{"formula": "DyAl", "sg": "Pbcm", "xc": "r²SCAN", "interband imaginary permittivity ε″ at 0.5 eV": 66, "interband imaginary permittivity ε″ at 0.75 eV": 48, "interband imaginary permittivity ε″ at 1 eV": 42, "interband imaginary permittivity ε″ at 1.25 eV": 31, "interband imaginary permittivity ε″ at 1.5 eV": 30, "interband imaginary permittivity ε″ at 2 eV": 19}
{"formula": "orthorhombic BaZnSb2", "sg": "Pnma", "xc": "r²SCAN+rVV10", "5p-projected electron count per Sb site in the occupied bands": 4.2, "barycentre of the filled part of the Sb 5p band referenced to the Fermi energy [eV]": -2.33}